compound & symmetry & theory & result \\
\hline
YFe₂Al₂B & P4/mmm, No. 123 & r2SCAN & mean atoms-in-molecules (AIM) basin volume for Y 15.6 Å³; mean atoms-in-molecules (AIM) basin volume for Fe 17.1 Å³; mean atoms-in-molecules (AIM) basin volume for Al 13.6 Å³; mean atoms-in-molecules (AIM) basin volume for B 11.0 Å³ \\
NiIrTeO₆ & P3̄1c, No. 163 & r2SCAN+U & mean atoms-in-molecules (AIM) basin volume for Ni 9.4 Å³; mean atoms-in-molecules (AIM) basin volume for Ir 12.1 Å³; mean atoms-in-molecules (AIM) basin volume for Te 9.0 Å³; mean atoms-in-molecules (AIM) basin volume for O 11.5 Å³ \\
K₂Y₂HfTe₆ & C2/m, No. 12 & r2SCAN+rVV10 & mean atoms-in-molecules (AIM) basin volume for K 22.8 Å³; mean atoms-in-molecules (AIM) basin volume for Y 16.3 Å³; mean atoms-in-molecules (AIM) basin volume for Hf 15.2 Å³; mean atoms-in-molecules (AIM) basin volume for Te 49.4 Å³ \\
Ni₂SbSe₂ & P6₃/mmc, No. 194 & r2SCAN+rVV10 & mean atoms-in-molecules (AIM) basin volume for Ni 11.8 Å³; mean atoms-in-molecules (AIM) basin volume for Sb 19.0 Å³; mean atoms-in-molecules (AIM) basin volume for Se 23.8 Å³ \\
La4Bi2S9 & Pnma & r2SCAN+rVV10 & mean atoms-in-molecules (AIM) basin volume for La 20.8 Å³; mean atoms-in-molecules (AIM) basin volume for Bi 21.6 Å³; mean atoms-in-molecules (AIM) basin volume for S 27.0 Å³ \\
Nb₃BAs & Cmcm, No. 63 & r2SCAN & mean atoms-in-molecules (AIM) basin volume for Nb 14.7 Å³; mean atoms-in-molecules (AIM) basin volume for B 12.1 Å³; mean atoms-in-molecules (AIM) basin volume for As 19.8 Å³ \\
AgNb₂Se₄ & P3m1, No. 156 & r2SCAN+rVV10 & mean atoms-in-molecules (AIM) basin volume for Ag 21.1 Å³; mean atoms-in-molecules (AIM) basin volume for Nb 14.2 Å³; mean atoms-in-molecules (AIM) basin volume for Se 24.9 Å³ \\
SrS₂O₆ (strontium dithionate) & R3, No. 146 & r2SCAN+rVV10 & mean atoms-in-molecules (AIM) basin volume for Sr 18.6 Å³; mean atoms-in-molecules (AIM) basin volume for S 5.6 Å³; mean atoms-in-molecules (AIM) basin volume for O 18.8 Å³ \\
CaCdI4 & C2/m & r2SCAN+rVV10 & mean atoms-in-molecules (AIM) basin volume for Ca 14.3 Å³; mean atoms-in-molecules (AIM) basin volume for Cd 18.9 Å³; mean atoms-in-molecules (AIM) basin volume for I 48.5 Å³ \\
HfNb₅Mo₄ & P4/mmm, No. 123 & r2SCAN & mean atoms-in-molecules (AIM) basin volume for Hf 17.6 Å³; mean atoms-in-molecules (AIM) basin volume for Nb 16.3 Å³; mean atoms-in-molecules (AIM) basin volume for Mo 18.5 Å³ \\
Cu₅Si₂Se₇ & C2, No. 5 & r2SCAN & mean atoms-in-molecules (AIM) basin volume for Cu 14.8 Å³; mean atoms-in-molecules (AIM) basin volume for Si 9.8 Å³; mean atoms-in-molecules (AIM) basin volume for Se 27.8 Å³ \\
C₁₃H₁₂N₂O₄ & P2₁, No. 4 & r2SCAN+rVV10 & mean atoms-in-molecules (AIM) basin volume for C 8.8 Å³; mean atoms-in-molecules (AIM) basin volume for H 6.0 Å³; mean atoms-in-molecules (AIM) basin volume for O 15.4 Å³; mean atoms-in-molecules (AIM) basin volume for N 14.8 Å³ \\
MnCrV4O12 & P1 & r2SCAN+U & mean atoms-in-molecules (AIM) basin volume for Mn 9.7 Å³; mean atoms-in-molecules (AIM) basin volume for Cr 7.8 Å³; mean atoms-in-molecules (AIM) basin volume for V 7.6 Å³; mean atoms-in-molecules (AIM) basin volume for O 15.8 Å³ \\
VSi2 & Fddd & r2SCAN & mean atoms-in-molecules (AIM) basin volume for V 9.7 Å³; mean atoms-in-molecules (AIM) basin volume for Si 13.9 Å³ \\
Y₅InAl₂ & I4/mcm, No. 140 & r2SCAN & mean atoms-in-molecules (AIM) basin volume for Y 20.7 Å³; mean atoms-in-molecules (AIM) basin volume for In 48.0 Å³; mean atoms-in-molecules (AIM) basin volume for Al 35.6 Å³ \\
SrNb₆O₁₆ & Amm2, No. 38 & r2SCAN & mean atoms-in-molecules (AIM) basin volume for Sr 16.1 Å³; mean atoms-in-molecules (AIM) basin volume for Nb 9.0 Å³; mean atoms-in-molecules (AIM) basin volume for O 14.1 Å³ \\